DFT results

Al₉BaFe₂ (P6/mmm), neutral Al-site vacancy (10-fold site), 24-atom cell; r²SCAN; mean outward relaxation of the nearest neighbours around the defect 0.017 Å; greatest distance moved by any host atom 0.081 Å